Computed values

ZrO$_2$ in the tetragonal P42/nmc phase with 6.25% titanium substitution on the cation sublattice, unstressed, disorder represented by a single Zr$_{30}$Ti$_2$O$_{64}$ quasirandom cell by r²SCAN+rVV10 (remark: the cell is held, and may deform if free) -> mean Z* of Ti 5.11 e, mean Z* of Zr 5.46 e, mean Z* of O -2.72 e
monoclinic (P21/c) HfO2 with Si on 6.25% of the cation sites, clamped to the polar phase's (001) plane at +2% biaxial strain, in its own lowest orientation, one quasi-random Hf30Si2O64 cell by r²SCAN+rVV10 -> crystal density 9.725 g cm⁻³, effective IR-active phonon frequency 345 1/cm
the gas-phase dissociation LaMe3⁺ → LaMe2 + CH3⁺ by ωB97M-V//ωB97X-D3(BJ) (remark: not checked against measurements) -> fragmentation energy at 0 K 5.24 eV
orthorhombic Pca2₁ Hf$_{0.5}$Zr$_{0.5}$O$_2$, +2% biaxially strained (001) film, disorder represented by a single Hf$_{16}$Zr$_{16}$O$_{64}$ SQS, concerted polarization flip along the tetragonal pathway by GGA-PBEsol (remark: the same calculation in r2SCAN+rVV10 missed its lab check; the tetragonal structure is no minimum here, so the path may pass by others; real films switch at far lower fields) -> intrinsic E$_c$ from the steepest slope of the path (forward) 11.8 MV/cm, homogeneous-switching coercive field from the path's steepest slope, backward 11.8 MV/cm
Si–O bond cleavage by aqueous HF$_2$⁻ in the low-k organosilicate cluster model Si(CH$_3$)(OH)$_2$-OSi(OH)$_3$, 3 additional explicit H₂O, etchant at 1 mol L⁻¹, associative reaction path by ωB97M-V/SMD//B3LYP-D4 (remark: this method missed its lab check) -> largest free energy barrier at 25 °C measured from the reactants or any preceding minimum 44.9 kJ/mol, log10 of the Eyring rate constant per bond (s⁻¹) at 25 °C and 1 M etchant 4.9, log10 of the bimolecular Eyring rate constant per bond (L mol⁻¹ s⁻¹, 25 °C, dilute limit) 4.9
single silver atom on the (110) face of tungsten by r²SCAN+rVV10 -> nearest-neighbor W distance at the lowest-energy site 2.72 angstrom, vertical distance above the outermost atom of the clean surface, at the minimum-energy site 2.18 angstrom, Bader charge at the preferred adsorption site -0.19 e, unsigned Hirshfeld spin moment of the adatom in its ground-state adsorption site 0.00 μ_B
otherwise H-covered Si0.75Ge0.25(001)-2×1, strained to the lattice of Si (−1.0%), reaction Ge2H6(g) → GeH3* + GeH3* (dissociative adsorption) at the two atoms of one dimer (bare Ge and bare Ge), 2.36 nm² cell by HSE06-D3(BJ)//r²SCAN+rVV10 (remark: not checked against measurements; one random arrangement of the alloy; other bonds change too; the product isn't quite the equation's) -> reaction energy with the separated reactants as the zero of energy, to the product -0.89 eV
Zr-doped wurtzite Al$_{0.75}$Sc$_{0.25}$N with Zr on 6.25% of cation sites and charge-compensating vacancies on 2.08% of cation sites, (0001) thin film under +3% biaxial strain, one quasirandom Al$_{32}$Sc$_{12}$Zr$_3$N$_{48}$ supercell, monodomain state by GGA-PBEsol (remark: not checked against measurements) -> elastic stiffness C$_{11}$ 269 GPa, elastic stiffness C$_{12}$ 137 GPa, elastic stiffness C$_{13}$ 129 GPa, elastic stiffness C$_{33}$ 123 GPa, elastic stiffness C$_{44}$ 122 GPa
amorphous Si$_3$N$_4$ surface with 4.3 NH$_2$ nm⁻² and 4.3 NH nm⁻², MoCl5 adsorbed on a full inhibitor layer of pivalic acid (bound by tBuCOOH + NH2* → C5H9O2* + NH3; 3.4 per nm²), less one molecule per cell,, A = 1.16 nm² per cell by rev-vdW-DF2//r²SCAN+rVV10 (remark: not checked against measurements; one patch of a glass that a learned potential made; the slab has a lower form) -> molecular adsorption energy, E(surface + molecule) − E(surface) − E(molecule) -0.97 eV
F-terminated amorphous Al$_2$O$_3$ (7.2 F nm⁻²), surface Al atom (bonded to F and 4 O, and to F of the adsorbate; 1.6 Å below the adsorbate-free surface's top heavy atom) beside intact adsorbed ClF3, coverage 0.90 × 10¹⁴ cm⁻² by PBEsol ΔSCF on r²SCAN+rVV10 geometries (remark: its lab check passed, but had no case like this; one small patch, and a learned potential made the glass; the surface is metastable, as it has a lower form; partly dissociated, with a bond stretched by over 18%; its calibration, in a metal, may not carry over; a bond of the surface opens) -> BE(Al 2p3/2) relative to E$_{vac}$ of the surface prior to adsorption (single-line experimental calibration) 81.49 eV
F_O defect in a-In-Zn-O (In/Zn = 5/1), at an O site originally bonded to Zn at 2.04 Å, In at 2.27 Å, In at 2.32 Å, In at 2.43 Å, In at 2.53 Å, Fermi level at the conduction band minimum, against ½F2 and ½O2 by HSE (remark: a learned potential made the glass; not checked against measurements; one site in one model) -> E$_{form}$, charge state +1 -1.77 eV, E$_{form}$, charge state -1 0.57 eV
free-standing rutile (P42/mnm) SnO$_2$(100) slab with 4 cation layers, bare surfaces by r²SCAN+rVV10 (remark: this method missed its lab check) -> bulk-referenced out-of-plane strain between cation planes 1 and 2 (labeled from the surface, two-face average) 1.1 %, bulk-referenced out-of-plane strain between cation planes 2 and 3 (labeled from the surface, two-face average) 0.1 %